Calculated properties

diamond cubic Si (Fd-3m), N on Si's site next to a vacancy of Si, in its lowest form at each charge by hybrid DFT (HSE06) (remark: it may have changed its form) → change in formation energy at -2% biaxial strain in the (001) plane in the most favourable orientation (charge +1, Fermi level at the valence band top) -631 meV, change in formation energy at -1% strain under uniaxial stress along [110] in the most favourable orientation (charge +1, Fermi level at the valence band top) -214 meV